First-principles data

TiGeO4 (#14), O vacancy defect, site 4e at 0.35 0.7 0.66 | DD-RSH-CAM (remark: further charges may be stable) | (2+/+) charge transition level above the VBM: 3.38 eV | (2+/+) charge transition level below the CBM: 0.84 eV | (+/0) charge transition level above the VBM: 4.11 eV | (+/0) charge transition level below the CBM: 0.11 eV
RuPS (#14), (010) face, PS-terminated, with 2 Ru beneath, from the bulk band edges | r²SCAN | ionization potential: 5.36 eV
wurtzite GaP (P63mc), (21-30) surface, ending in GaP over GaP, from the bulk band edges | r²SCAN | ionization potential: 5.34 eV [measured: GaP (F-43m): ionisation energy 5.83 eV (photothreshold)]
Ag3TaTe2Se2 (#35), (001) face, terminated by a half layer of Ag, with 2 Se beneath, from the bulk band edges | HSE06 | ionization potential: 4.45 eV
YZnAl (#194), (10-10) face, ZnAl-terminated, with 2 Y beneath | r²SCAN | mean in-plane tensile surface stress: 2.0 N/m
yavapaiite-type BaGe(PO4)2 (#12), (11-2) face, O-terminated, with O and 2 O beneath | r²SCAN | occupied surface-state level above the bulk VBM: 0.54 eV | unoccupied surface-state depth (Ec − Ess): 0.32 eV | mean in-plane tensile surface stress: 1.4 N/m
C2H10Ga2Ge4N2O12 (#2), (1-20) face, terminated by 2 O, with 2 H beneath, from the bulk band edges | HSE06 | conduction band minimum below the vacuum level: 2.81 eV
MgBe2Te3 (#9), Li replacing Mg | DD-RSH-CAM | (0/-) charge transition level above the VBM: 0.09 eV | (0/-) charge transition level below the CBM: 3.01 eV